Simulation summary

formula & space group & system & theory & result \\
\hline
Mo2TaSi3C6 & No. 156 & - & HSE06 hybrid DFT & mean density of states in a window of roughly ±0.4 eV centred on EF 0.204 states/eV per atom \\
Cr5B3 & No. 140 & shear strain of +3.38% between the [001] and [100] directions & r2SCAN meta-GGA & mean density of states in a window of roughly ±0.4 eV centred on EF 0.748 states/eV per atom; E_strained − E_unstrained 7.367 meV per atom; tangential stress 7.680 GPa \\
GaNb4C3 & No. 194 & - & GGA-PBEsol & mean density of states in a window of roughly ±0.4 eV centred on EF 0.305 states/eV per atom \\
Mo2WPt6Cu3 & Cmmm & +1% biaxial strain in the (001) plane & r²SCAN+SOC & mean density of states in a window of roughly ±0.4 eV centred on EF 0.523 states/eV per atom \\